## ZnSn3O4 (I4mm), sheet, 3 layers
r²SCAN+D3(BJ) results
remark: doubtful
ionisation energy: 5.4 eV